Zn₂AsBr (R3m), [112̄0] axis strained uniaxially by +0.75%; PET-OMAD-S (machine-learned potential) (remark: without LO-TO splitting); top zone-centre optical mode: 270 cm^-1